Computed values

compound; space group; theory; result
CaHf(BO3)2; #148; r²SCAN; "field gradient Vzz (Ca) -1.30 ×10²¹ V/m²; field gradient's asymmetry (Ca) 0.00; quadrupole coupling size (Ca) 1.28 MHz; highest NQR line (Ca) 0.275 MHz; field gradient Vzz (Hf) -7.27 ×10²¹ V/m²; field gradient's asymmetry (Hf) 0.00"
SrRuIn4; #63; r²SCAN; "absorption of a small sphere in water (400 to 700 nm) 19 μm²/μm³; absorption of a small sphere in water (700 to 1350 nm) 5.0 μm²/μm³"
Ba3RuO6; #12; r²SCAN; volume 17 Å³ per atom
BaLa2NbN4; #63; r²SCAN; states at the Fermi level 0.37 per eV per atom